crystal  space group  system  method  remark  ²⁷Al Fermi contact coupling A_iso [MHz]  ²⁷Al dipolar hyperfine coupling b (A∥ = a_iso + 2b) [MHz]
w-aluminum nitride  -  Si on the N site (Si_N), charge 0, spin 1/2, about C1 symmetry, nucleus: Al with 4 N at 1.87 to 1.90 Å, 4.84 Å from the atom with the most spin, mean of 2 alike  DFT-HSE06  rough, as it's sensitive to the k-mesh; the isotropic part lacks core polarization  5.12  1.74
α-aluminum oxide  R-3c, #167  Ge on the Al site next to an Al-site vacancy (Ge_Al–V_Al), charge +1, spin 3/2, about C3 symmetry, nucleus: Al with 6 O at 1.79 to 2.04 Å, 1.94 Å from the atom with the most spin, mean of 3 alike  DD-PBE0 on HSE06 geometries  a state with opposed spins is lower; the ground state is unsure; the isotropic part lacks core polarization  -5.61  0.49
baddeleyite-type hafnia  -  Al on the Hf site next to a H interstitial (Al_Hf–H_i), charge +1, spin 1/2, about C1 symmetry, nucleus: Al with 6 O at 1.87 to 2.18 Å, part of the defect, 2.93 Å from the atom with the most spin  PBEsol on HSE06 geometries  a lower, rearranged state exists; the isotropic part lacks core polarization  -0.05  0.41